DFT results

* cubic Y<sub>3</sub>Pd<sub>8</sub>Sb<sub>4</sub> (space group Fm-3m): DFT (r2SCAN) E<sub>form</sub> -0.88 eV per atom
* cubic NaRaCoH<sub>6</sub> (space group F-43m): DFT (r2SCAN) density 4.45 g cm⁻³, signed distance to the hull of all other phases (positive above) -9 meV atom⁻¹, cohesive energy per atom 2.77 eV per atom